DFT results

trigonal TaNb5S6 (P-31m), +3% (0001) biaxial strain | HISS | calculated band gap 0.00 eV
Ta5V (Cmmm) | LAK | calculated band gap 0.00 eV
kesterite copper zinc tin selenide, at p = 3 GPa | PBEsol | lowest optical phonon at the zone centre (negative if imaginary) 52.55 cm⁻¹ | mean lattice thermal conductivity at 300 K 7.147 W/(m K) | lattice thermal conductivity across the c axis at 300 K 7.132 W/(m K) | lattice thermal conductivity along the c axis at 300 K 7.177 W/(m K) | mean lattice thermal conductivity at 300 K with a single isotope of each element 7.289 W/(m K) [experiment: Cu2ZnSnSe4 (I-4) at ambient pressure: thermal conductivity 3.2 W/(m K)]
orthorhombic Ba3SrZnAu (Pmm2) | MACE-MPA-0 (machine-learned potential) | shear modulus (Hill average) 6.74 GPa | Young's modulus (Hill average) 18.04 GPa | highest zone-centre vibration of the computed cell 101.7 cm⁻¹ | Poisson's ratio (Hill average) 0.339 | longitudinal speed of sound in a polycrystal 2.393 km/s | transverse speed of sound in a polycrystal 1.181 km/s
monoclinic C2BiO3 (C2/m), -0.8% (100) biaxial strain | LDA | calculated band gap 2.11 eV
TiSnSe4 (P-3m1) | HSE06+D3(BJ) (remark: without LO-TO splitting) | highest zone-center phonon 307 cm-1
cubic TaVMoRh (F-43m) | PBEsol | bulk modulus 249 GPa
In2Al4N3As3 (P3m1), on the lattice of Ga2Al4N3As3 | r2SCAN | lowest optical phonon at the zone centre (negative if imaginary) -28.08 cm⁻¹